Computed values

A neutral Mg vacancy defect (Vac<sub>Mg</sub>) (site 2 of 3) in tetragonal SrMg<sub>6</sub>Al<sub>2</sub> (P4/mmm, tetragonal) (72-atom cell, from the pure elements) was studied in AM05 (remark: doubtful: it includes the strain energy of another functional's geometry), where its formation enthalpy equals 1.1 eV. Within SCAN+rVV10, a neutral Mg antisite on the Si site (Mg<sub>Si</sub>) in a sheet of MgSnSi<sub>2</sub>O<sub>6</sub> (30-atom cell) is found to have a net μ<sub>spin</sub> per cell of 2 μ_B and a largest local magnetic moment (spin contribution) of 0.184 μ_B. Within r2SCAN meta-GGA, the (1 1 0) surface of cubic Ca<sub>2</sub>PdAu (Fm-3m, cubic) (7.5 Å film) is found to have a vacuum work function of 3.0 eV. A Pb-on-Sn substitution (Pb<sub>Sn</sub>) in a sheet of Sn<sub>2</sub>HfF<sub>8</sub> (1 in 8) was studied in r2SCAN meta-GGA (remark: doubtful), where its ionization energy equals 6.6 eV.